Computed values

1. 1L SnSe$_2$ in contact with HfSiS: r²SCAN+rVV10 with HSE06 band edges (remark: this method failed a lab check: a barrier's change between two contacts, against spectra) electron injection barrier 0.206 eV, hole injection barrier 1.23 eV
2. P63/mmc Mo2GaC(0001) on Fd-3m Si(100): r²SCAN+rVV10 with HSE06 band edges (remark: this method failed a lab check: a barrier's change between two metals on one substrate) electron injection barrier 0.525 eV, hole injection barrier 0.590 eV
3. P63/mmc Co(0001) on Fm-3m BaF2(111): r²SCAN+rVV10 with HSE06 band edges (remark: this method failed a lab check: a barrier's change between two metals on one substrate) electron injection barrier 2.90 eV, hole injection barrier 5.93 eV
4. rhombohedral Mo$_3$Te$_4$(11$\bar{2}$0)/tetragonal Cu$_2$CdSiTe$_4$(103) interface: r²SCAN+rVV10 with HSE06 band edges (remark: this method failed a lab check: a barrier's change between two metals on one substrate) electron injection barrier 0.756 eV, hole injection barrier 0.384 eV
5. Fm-3m Ag(111) on P42/mbc SeO2(100): r²SCAN+rVV10 with HSE06 band edges (remark: this method failed a lab check: a barrier's change between two metals on one substrate) electron injection barrier 0.790 eV, hole injection barrier 4.23 eV
6. tetragonal Nb$_3$Si$_2$(111)/cubic Ba$_2$MgWO$_6$(111) interface: r²SCAN+rVV10 with HSE06 band edges (remark: this method failed a lab check: a barrier's change between two metals on one substrate) electron injection barrier 0.593 eV, hole injection barrier 3.70 eV
7. cubic TiN(100)/hexagonal Li$_3$As(0001) interface: r²SCAN+rVV10 with HSE06 band edges (remark: this method failed a lab check: a barrier's change between two metals on one substrate) electron injection barrier 0.0244 eV, hole injection barrier 1.06 eV
8. Nb(110) coating on ZrO$_2$(111) (baddeleyite structure): r²SCAN+rVV10 with HSE06 band edges electron injection barrier 1.11 eV
9. Fm-3m Au(100) on Cmcm Sr2Ta2O7(010), fit 2: r²SCAN+rVV10 with HSE06 band edges (remark: this method failed a lab check: a barrier's change between two metals on one substrate) electron injection barrier 1.23 eV, hole injection barrier 3.12 eV
10. trigonal PtSe$_2$(0001)/monoclinic Zn$_2$V$_2$O$_7$(021) interface: r²SCAN+rVV10 with HSE06 band edges (remark: this method failed a lab check: a barrier's change between two metals on one substrate) electron injection barrier 0.450 eV, hole injection barrier 3.00 eV
11. 1L GaS in contact with TaN(110): r²SCAN+rVV10 with HSE06 band edges (remark: the sheet didn't stay whole; this method failed a lab check: a barrier's change between two contacts, against spectra) electron injection barrier 1.07 eV, hole injection barrier 2.20 eV
12. orthorhombic AuSn$_4$(110)/cubic BaSe(100) interface, coincidence cell 2: r²SCAN+rVV10 with HSE06 band edges (remark: this method failed a lab check: a barrier's change between two metals on one substrate) electron injection barrier 0.765 eV, hole injection barrier 1.90 eV